First-principles data

Q: What does r2SCAN on r2SCAN+rVV10 geometries give for a surface O atom (bonded to Si, and to Hf of the adsorbate; 0.3 Å below the adsorbate-free surface's top heavy atom) beside the adsorbed product of the step O-HfCl3* + HCOOH → O-HfCl2(O2CH)* + HCl (earlier: HfCl4 binds at O-H and loses Cl as HCl) on SiO2(101) (α-cristobalite, single SiOH: 4.9 nm⁻²) (coverage 0.61 per nm²) (remark: the product may have lower forms)?
A: The Q_Bader of O (ground state) is -1.43 e and the QTAIM charge of O in the presence of the core hole, including the hole's charge is -0.82 e.